formula & space group & case & observed & functional & remark & result \\
\hline
PtSeTe & Cm & Br substituting for Te (site 1 of 3), 1 in 9 & - & PBEsol & - & average DOS within approximately ±0.4 eV of the Fermi level 0.380 states/eV per atom \\
Co4Al3Fe & Im-3m & - & - & PBE & - & E_f -0.46 eV atom⁻¹ \\
niobium vanadium oxide NbVO5 & Pmn2_1 & (100)-oriented surface, film 7.4 angstroms in thickness & - & PBE & - & ionisation energy 6.97 eV \\
thallium indium phosphide TlInP2 & Cm & germanium dopant on a phosphorus site (next to 1 In and 3 Tl), 25% germanium-substituted, -2% equibiaxial strain in (11-20) ∥ cubic {110} & - & PBE & - & unit-cell edge length a 7.245 angstrom; b-axis length 4.369 angstrom; unit-cell edge length c 7.243 angstrom; average distance from the impurity site to the 4 nearest atoms 2.647 angstrom; change in cell volume per atom 0.948 % \\
Sc3Al & - & (111) film, about 10 Å thick, with Ni for the outermost Sc & - & LDA & - & average DOS within approximately ±0.2 eV of the Fermi level 0.832 states/eV per atom \\
PtS-type platinum(II) oxide & - & gold dopant on a platinum site, 1/16 substitution & - & SCAN & doubtful: it includes the strain energy of another functional's geometry & ΔE_sub 0.68 eV \\
Pt2Sn3 intermetallic & P6_3/mmc & neutral vacant tin site (10-fold site), 30-atom host supercell, Pt-rich regime & - & PBEsol & - & formation energy E_f 0.70 eV \\
iron cobalt boride FeCoB & Ima2 & (010)-oriented surface, film 7.5 angstroms in thickness & - & PBE & - & calculated band gap 0.00 eV \\
BiSb3Se2Te4 & Cm & 2D sheet, N = 2 layers & - & RPBE+D3 & doubtful & electron affinity χ 4.28 eV \\
WNbSe2Te2 & P3m1 & tantalum dopant on a niobium site, 1/4 substitution & - & PBE+D3(BJ) & - & average DOS within approximately ±0.4 eV of the Fermi level 0.446 states/eV per atom \\
(11-20)-oriented ordered Ga0.4Al0.6As0.8Sb0.2 surface & R3m & film 6.1 angstroms in thickness & - & PBE+D4 & - & electron affinity χ 4.95 eV \\
boron nitride (BN) & - & 2D sheet & - & HSE06 & - & electron affinity χ 0.95 eV \\
Li2ZrRh4Bi intermetallic & R-3m & neutral lithium antisite on the rhodium site (14-fold site), simulation box of 32 atoms & - & PBE & - & mean radial displacement of the defect's first coordination shell (positive outward) 0.012 angstrom; largest host-atom relaxation distance 0.082 angstrom \\
(11-20)-oriented rhombohedral lithium niobate surface & R3c & film 7.8 angstroms in thickness & - & HSE06@PBE & - & ionisation energy 8.36 eV \\
(11-20)-oriented Sr2OS surface & R-3m & film 3.9 angstroms in thickness & - & PBEsol & - & electron affinity χ 1.86 eV \\
stannite CZTS & - & bismuth dopant on a tin site, 1/4 substitution & - & PBEsol & - & ΔE_sub 1.14 eV \\
ordered CdSe0.2Te0.8 & R3m & - & - & LDA & doubtful: it includes the strain energy of another functional's geometry & E_f -0.38 eV atom⁻¹ \\
SnPtS2Se2 & Pm & 2D sheet, 1L nanosheet & - & LDA & - & E_f -0.40 eV atom⁻¹ \\
ordered NiSi0.25Ge0.75 & Pm & aluminum dopant on a germanium site (site 3 of 3), doped with 8.33% aluminum & - & PBE & - & unit-cell edge length a 5.366 angstrom; b-axis length 3.418 angstrom; unit-cell edge length c 5.811 angstrom; average distance from the impurity site to the 6 nearest atoms 2.447 angstrom; change in cell volume per atom -0.251 % \\
(110)-oriented rock-salt titanium nitride surface & - & film 5.9 angstroms in thickness & TiN (Fm-3m): work function = 3.75 eV & PBEsol & - & work function 3.35 eV \\
GeSi2O6 & C2 & aluminum dopant on a silicon site, 1/8 substitution & - & PBEsol & - & total magnetic moment per cell 1 μB; highest spin magnetic moment among all atomic sites 0.154 μB \\
AuSn4 intermetallic & C2/c & neutral interstitial nitrogen, simulation box of 30 atoms & - & PBEsol & - & largest host-atom relaxation distance 0.672 angstrom \\
Ta2TiC3 & C2/m & under -0.75% of biaxial strain in the (11-20) plane ({110} on the underlying cubic axes) & - & r²SCAN+rVV10 & - & average DOS within approximately ±0.4 eV of the Fermi level 0.295 states/eV per atom \\
barium zirconium niobium oxide Ba2ZrNbO6 & P4/mmm & neutral vacant oxygen site (next to 1 Nb and 1 Zr), vs. pure elements, 30 atoms/cell & - & PBEsol & - & formation energy E_f 6.51 eV \\